Computed values

crystal, symmetry, system, theory, remark, result
InAgAsCl, I212121, +2% equibiaxial strain in (001), PBE, -, a-axis lattice constant 6.400 Å; lattice parameter b 6.846 Å; c-axis length 11.09 Å; density 4.553 g/cm3; avg. NN distance rNN 2.601 Å; shortest Ag–neighbor distance in the first coordination shell 2.549 Å
Rh2O3 (dirhodium trioxide), R-3c, +1% equibiaxial strain in (0001), PBEsol, -, effective mass of electrons 2.29 m_0
GaBAsP, R3m, "+1.5% strain along [1-100], no Poisson relaxation", rev-vdW-DF2, -, elastic strain energy 2.231 meV atom⁻¹; applied uniaxial stress (σ > 0 for tension) 2.776 GPa
IrSbS, Pca21, -, PBEsol, -, wavenumber of the lowest-lying optical phonon at the Brillouin zone centre (negative if imaginary) 106.8 cm⁻¹; one-third of the trace of the high-frequency dielectric tensor 16.27
tetragonal YOCl, P4/nmm, +1.5% biaxial strain in the (001) plane, rev-vdW-DF2, -, effective mass of electrons 0.86 m_0
VMoS4, P-6m2, +3% equibiaxial strain in (0001), LDA, -, DOS within ~0.2 eV of EF 0.429 states/eV per atom; spin polarisation near the Fermi level -37.67 %; largest local magnetic moment (spin contribution) 0.551 μB
Ge2SSe, R-3m, -, optB88-vdW, -, B0 57 GPa
VTiSi2, Pmm2, +2.4% equibiaxial strain in (010), PBE, doubtful, elastic strain energy 7.333 meV atom⁻¹